{"formula": "Np3Rb4S8Sc", "sg": "R-3m", "xc": "r2SCAN+rVV10", "saturation magnetic polarisation J_s [T]": 0.32}